a-In-Zn-O (cation ratio In:Zn = 1:2), Zn atom (with a share of the trapped electrons; neighbours O at 1.95, 1.99 and 2.08 Å; nearest metal Zn at 2.48 Å; 1.68 Å from the defect) at an O vacancy (charge 0; the missing O was bonded to 4 Zn; nearest metals Zn at 1.6 Å, Zn at 1.7 Å, Zn at 1.8 Å, Zn at 2.4 Å and Zn at 3.4 Å) by LAK on r2SCAN geometries (remark: such values missed their lab check; a learned potential made the glass; the sign means little, as η is near 1) → C_Q(⁶⁷Zn) 16.8 MHz, quadrupolar asymmetry 0.97
a-Ga-Zn-O (cation ratio Ga:Zn = 2:1), Zn atom (bonded to 4 O; 3.98 Å from the defect) at interstitial H (charge +1; as a hydroxyl; nearest metals Ga at 2.3 Å, Ga at 2.6 Å, Ga at 2.7 Å, Ga at 3.1 Å and Ga at 3.3 Å) by HSE06 on r2SCAN geometries (remark: such values missed their lab check; a learned potential made the glass; includes a lasting rearrangement of the glass; the sign means little, as η is near 1) → C_Q(⁶⁷Zn) -14.0 MHz
a-Ga-Zn-O (cation ratio Ga:Zn = 1:5), Zn atom (bonded to 4 O; 2.66 Å from the defect) at interstitial H (charge -1; as H on metal; nearest metals Zn at 1.6 Å, Zn at 1.7 Å, Zn at 2.7 Å, Zn at 2.9 Å and Zn at 3.0 Å) by LAK on r2SCAN geometries (remark: such values missed their lab check; a learned potential made the glass; usually not the lowest form at this charge; includes a lasting rearrangement of the glass; the sign means little, as η is near 1) → C_Q(⁶⁷Zn) -26.1 MHz
amorphous In-Ga-Zn-O (In:Ga:Zn = 5:1:6), Zn atom (bonded to 4 O; 3.60 Å from the defect) at interstitial H (charge +1; as a hydroxyl; nearest metals In at 2.4 Å, Zn at 2.5 Å, In at 2.6 Å, In at 2.7 Å and In at 3.0 Å) by LAK on r2SCAN geometries (remark: such values missed their lab check; a learned potential made the glass) → C_Q(⁶⁷Zn) -22.9 MHz
amorphous In-Ga-Zn-O (In:Ga:Zn = 1:3:2), Zn atom (bonded to 4 O at 1.94 to 2.15 Å), defect-free quenched configuration #8 by r²SCAN (remark: such values missed their lab check; a learned potential made the glass) → C_Q(⁶⁷Zn) 23.3 MHz, quadrupolar asymmetry 0.32
a-In-Zn-O (cation ratio In:Zn = 2:1), Zn atom (bonded to 4 O; 3.11 Å from the defect) at an O vacancy (charge 0; the missing O was bonded to 3 In; nearest metals In at 1.6 Å, In at 2.0 Å, In at 2.4 Å, Zn at 3.1 Å and In at 3.5 Å) by HSE06 on r2SCAN geometries (remark: such values missed their lab check; a learned potential made the glass; the sign means little, as η is near 1) → C_Q(⁶⁷Zn) 17.4 MHz
a-Ga-Zn-O (cation ratio Ga:Zn = 1:2), Zn atom (bonded to 3 O; 2.41 Å from the defect) at an O vacancy (charge +2; the missing O was bonded to 4 Zn; nearest metals Zn at 1.9 Å, Zn at 2.1 Å, Zn at 2.4 Å, Zn at 3.0 Å and Zn at 3.3 Å) by HSE06 on r2SCAN geometries (remark: such values missed their lab check; a learned potential made the glass; the sign means little, as η is near 1) → C_Q(⁶⁷Zn) -47.2 MHz
a-In-Zn-O (cation ratio In:Zn = 1:5), Zn atom (bonded to 3 O; to 4 O without the defect; 1.84 Å from the defect) at an O vacancy (charge 0; the missing O was bonded to 4 Zn; nearest metals Zn at 1.6 Å, Zn at 1.7 Å, Zn at 1.8 Å, Zn at 2.5 Å and In at 3.0 Å) by r²SCAN (remark: such values missed their lab check; a learned potential made the glass; it may ionize in a larger cell; the sign means little, as η is near 1) → C_Q(⁶⁷Zn) -19.1 MHz, quadrupolar asymmetry 0.93